Computed values

r2SCAN meta-GGA gives Ba3SrNb2O9 [P63/mmc] a density of 5.53 g/cm³, an energy above competing phases of 13 meV/atom and a cohesive energy of 6.26 eV/atom.
r2SCAN+rVV10 gives a N_{i} center in orthorhombic SbSc3Te2 [Immm, orthorhombic] a binding energy of one added N atom of 1.40 eV, a volume that one added N atom takes up of 15.8 Å³ and a change of the cell's net moment with one N atom added of 0.00 μB.
r2SCAN meta-GGA predicts that tetragonal CoGa5Np [P4/mmm, tetragonal] has a net magnetic moment of 0.00 μB per atom.
r2SCAN meta-GGA predicts that orthorhombic C2Nb6Ni3V3 [Imm2, orthorhombic] has a density of 7.91 g/cm³, an energy above competing phases of -6 meV/atom, a cohesive energy of 6.22 eV/atom and a states at Fermi level of 0.60 per eV per atom.
r2SCAN+rVV10 gives interstitial N in Cd3Se2S [Cc] a binding energy of one added N atom of -3.35 eV, a volume that one added N atom takes up of 12.4 Å³ and a change of the cell's net moment with one N atom added of 1 μB.
r2SCAN meta-GGA gives tetragonal Cd5OS4 [I-4m2, tetragonal] a net magnetic moment of 0.00 μB per atom.
the study of a defect (r2SCAN, against HSE06's band edges) predicts that an O_{i} center in orthorhombic N3TaZn2 [Cmc21, orthorhombic] has a defect's formation energy in mid-gap, under the growth that favours it of 3.66 eV and an interstitial's formation energy in mid-gap, from its element of 0.15 eV.
DFT (PBEsol) predicts that cubic Ni16Si7Ti6 [Fm-3m, cubic] has a volume of 11.7 Å³ per atom.
r2SCAN meta-GGA predicts that monoclinic Hf2N3Sc2 [C2/m, monoclinic] has a bulk modulus of 190 GPa.
r2SCAN meta-GGA predicts that tetragonal BNi2(321) surface [I4/mcm, tetragonal] (ISPIN = 1) has a surface energy of 2.55 J/m².
r2SCAN+D4 predicts that triclinic C32F48Pt3S16Si [P-1, triclinic] has a net magnetic moment of 0.00 μB per atom.
r2SCAN meta-GGA gives triclinic BLaN2(01-1) surface [P-1, triclinic] a surface energy of 1.18 J/m².